Calculations on AsTe (space group Fm-3m) with r²SCAN+rVV10 yield a hyperbolic bandwidth of 0.00 eV, a metric chroma (C*) of 1, a lightness in CIE L*a*b* colour space of 97.6, an a* of 1, a b* value of 0.0 and a smallest eigenvalue of the plasma frequency tensor of 11.31 eV.

Calculations on La2Al4O9 (space group Pbam) with r2SCAN yield a calculated smallest direct band-gap energy Eg,dir of 4.37 eV.

Calculations on Ag2BeSiSe4 (space group I-4) with r2SCAN yield a bulk modulus B of 62 GPa.

With Meep, on r²SCAN+rVV10, we obtain for V3Co (space group Pm-3n) a wire-grid PER at 365 nm of 33.5 dB and a transmission of the wire grid at 365 nm of 67 %.

Calculations on CaAg2(CO3)2 (space group R-3) with optB86b-vdW yield a net magnetization of 0.00 μ_B/atom.

Calculations on TlCu5V3O13 (space group P-1) with r²SCAN+U yield a bulk modulus B of 93 GPa.

Calculations on Ga2AlN3 (space group Imm2) with HSE06 yield a net magnetization of 0.00 μ_B/atom.

Calculations on SrFeTeO6 (space group C2) with r²SCAN+U yield a ρ of 4.93 g cm⁻³ and an energy above the convex hull of competing phases of 17 meV per atom.

With r2SCAN, we obtain for CaSc2O4 (space group Pnma) a lattice thermal conductivity along the most conductive direction at 300 K (BTE, r2SCAN) of 11.41 W m⁻¹ K⁻¹.

With r²SCAN+rVV10, we obtain for AgZnInSe3 (space group I-42d) a ρ of 5.65 g cm⁻³, an energy above the convex hull of competing phases of 15 meV per atom and a cohesive energy of the solid of 3.19 eV/atom.

With r2SCAN, we obtain for ruarsite (RuAsS) (space group P21/c) a mean atomic volume of 16.2 Å3/atom.

Calculations on Mg2SnGeN4 (space group Pmn21) with G0W0 with spin-orbit coupling yield a calculated bandgap of 3.09 eV.

Calculations on LiAlSe2 (space group Pna21) with r2SCAN yield a ΔHf of -1.27 eV/atom.

With r²SCAN+rVV10, we obtain for the (0 0 1) surface plane of LaAg2Sb2 (space group P4/nmm) a surface energy per unit area of 0.68 J m⁻².

Calculations on KRh2As2 (space group I4/mmm) with r²SCAN+rVV10 yield a transport spin polarisation Pt (negative for minority spin) of 0.00 %, an rms Fermi velocity of 5.80 10⁵ m/s, a smallest principal plasma frequency of 1.57 eV, a resistivity × mean free path (ρλ) of 24.6 10⁻¹⁶ Ω m², a ρ0λ along the optimal transport axis of 17.6 10⁻¹⁶ Ω m² and a worst-axis ρλ product of 117.4 10⁻¹⁶ Ω m².

Calculations on Ba3Ir(CN)3 (space group P63/m) with AMSET without the carriers' screening of phonons (r²SCAN's bands fitted to HSE06's, with spin-orbit coupling) yield a relative contribution of polar optical phonons to hole scattering in the pure crystal at 600 K of 97 %, an AMSET p-type PF_best/PF_worst at 600 K and the optimal doping for the best axis of 9.4, a maximum p-type power factor along the best axis at 600 K from AMSET of 9.7 μW/(cm K²), an electrical conductivity σ computed with AMSET for 10¹⁹ cm⁻³ hole doping at 600 K of 2 S/cm and a hole drift mobility μ computed using AMSET at a carrier density of 10¹⁹ cm⁻³ and 600 K of 1 cm2/V·s.